DFT results

formula & symmetry & system & method & remark & cell volume per atom [Å³/atom] \\
\hline
trigonal GeSi3 & P3m1 & (0001) plane strained biaxially by +2.4% & LAK & - & 22 \\
monoclinic Sr2Ca2Mg2AsP3 & Cm & - & LDA & - & 24 \\
orthorhombic Mg3MoW2Rh6 & Cmmm & - & SOGGA & - & 15 \\
monoclinic PbGe2Te3 & Cm & (001) plane strained biaxially by +2% & GGA-PBEsol & - & 29 \\
Cs2Se2O5 & P1 & - & GGA-PBEsol & - & 26 \\
tetragonal CaMgAu2Ga & I-4m2 & - & BEEF-vdW & - & 22 \\
tetragonal LaMg2Cu2 & I4/mmm & - & MS1 & doubtful: the cell isn't fully relaxed & 21 \\
tetragonal ZrGa2In & P4/mmm & - & HSE & - & 19 \\